Calculated properties

* orthorhombic CsSrCl$_{3}$ (Cmcm, #63), under biaxial strain of -0.75% in the (100) plane: HSE06@PBE theoretical bandgap energy 6.84 eV
* CuInC2O6 (R-3), at 4.5 GPa: HSE06 theoretical bandgap energy 2.11 eV
* Hg6SeTe5 (Cmmm), on the lattice of Cd6SeTe5: HSE06 theoretical bandgap energy 0.00 eV
* trigonal ordered CdS$_{0.5}$Se$_{0.5}$ (P3m1, #156), at 0.5 gigapascals: PBE+D4 theoretical bandgap energy 0.74 eV